Calculated properties

DFT-PBEsol predicts that C2 Si1 Sn1 (P-4m2) (+1% biaxial strain in the (100) plane, other dimensions held) has a static dielectric constant ε0 of 12.5. MACE-MPA-0 (machine-learned potential) predicts that TiTaMo2 (Fm-3m) (remark: without LO-TO splitting) has a maximum zone-center phonon frequency (no LO-TO splitting) of 220 cm^-1.